According to r²SCAN, Sc3Hf2ZrN6 in No. 12 has an energy of formation of -2.11 eV/atom. At the r²SCAN level, MnPd3Pt4 in I4/mmm shows an energy of formation of -0.27 eV/atom. At the r²SCAN level, Cr6GaSi in Pm-3 shows an energy of formation of -0.04 eV/atom. According to r²SCAN, YNi6Si4 in No. 187 has an energy of formation of -0.68 eV/atom. According to r²SCAN, Ho3Al5O12 in No. 230 has an energy of formation of -3.61 eV/atom. At the r²SCAN level, LaRhCuGa2 in No. 119 shows an energy of formation of -0.61 eV/atom. At the r²SCAN level, YbFeRhGe2 in I-4m2 shows an energy of formation of -0.61 eV/atom. At the r²SCAN level, Sc5NS4 in No. 139 shows an energy of formation of -2.04 eV/atom. At the r²SCAN level, YSc2Rh3 in No. 123 shows an energy of formation of -0.98 eV/atom. According to r²SCAN, Mg3IrIn3 in No. 194 has an energy of formation of -0.24 eV/atom. At the r²SCAN level, Sr2MgS3 in Pnma shows an energy of formation of -2.14 eV/atom. At the r²SCAN+rVV10 level, Cs3SbTe4 in I-43m shows an energy of formation of -0.84 eV/atom. At the r²SCAN level, Zr2AgZn2 in No. 127 shows an energy of formation of -0.23 eV/atom. At the r²SCAN level, Fe3Pd4 in C2/m shows an energy of formation of -0.11 eV/atom. According to r²SCAN+U, CaMnGeO4 in Pnma has an energy of formation of -2.46 eV/atom. At the r²SCAN+rVV10 level, K3GdP2 in Ibam shows an energy of formation of -0.78 eV/atom.